Computed values

Compound	Symmetry	System	Method	Remark	Result
InAu₂Ca	P6₃/mmc	-	r²SCAN	-	electronic DOS in a window of about ±0.2 eV centered on the Fermi energy 0.368 states/eV per atom
AuSrP	Pmmm	neutral Au_P defect, 24 atoms per supercell, pure elements as reference	PET-OMAD-S (machine-learned potential)	-	formation energy 0.9 eV
In₂PSb	P1	-	r²SCAN	-	a-axis lattice constant 6.215 Å; length of lattice vector b 7.599 Å; unit-cell edge length c 8.826 Å
Ge₃Te₄	R-3m	isolated sheet, 2 layers thick	r2SCAN+rVV10	-	WF 4.9 eV
BaMgPt2Al	I-4m2	(100) surface, 8.6 Å film	r2SCAN+SOC	-	WF 3.3 eV
LaCo2AsN	Cmcm	-	r²SCAN	-	magnetic moment per atom 0.6 μB/atom
Hg₂Cd₃S₄Te	Imm2	neutral Te_Hg defect (next to 4 S), 30 atoms per supercell, pure elements as reference	LDA	doubtful: it includes the strain energy of another functional's geometry	formation energy 2.2 eV
Zr₃Hf₃S₂Se₁₀	Cm	-	B3LYP	-	theoretical bandgap 1.5 eV
AlGaNP (110)	Pmc2₁	15.2 Å thick	HISS	-	valence band maximum below the vacuum level 5.9 eV
Ga₄NiRh₂La	R-3m	neutral Ga_Ni defect, 32 atoms per supercell, pure elements as reference	HSE06	doubtful: it includes the strain energy of another functional's geometry	formation energy 1.8 eV
Ca2PdIn8	P4/mmm	Ti substituting for Ca, 12.5% Ti	PBEsol	-	electronic DOS in a window of about ±0.4 eV centered on the Fermi energy 0.442 states/eV per atom
HgCd₃S₄	P-43m	Al_Hg defect, site fraction 1/4	r²SCAN	doubtful	ΔE_sub -1.6 eV
Sn₄Pt₄Ba₃	I-42m	-	r²SCAN	-	a-axis lattice constant 8.462 Å; unit-cell edge length c 8.438 Å
CoRh₄V₄ (001)	I4/mmm	7.3 Å thick	HISS	doubtful: it includes the strain energy of another functional's geometry	surface energy σ 3.0 J/m²
Bi₂C₃N₆	R-3c	-	MACE-MPA-0 (machine-learned potential)	-	cell volume per atom 18 Å³/atom
α-tungsten	-	Re_W defect, site fraction 1/32	OFR2	-	ΔE_sub 0.2 eV